## Ag₁₁CuAl₁₂Se₁₂S₁₂ in P1, No. 1
r²SCANh results
net magnetic moment μ: 0.00 μB per atom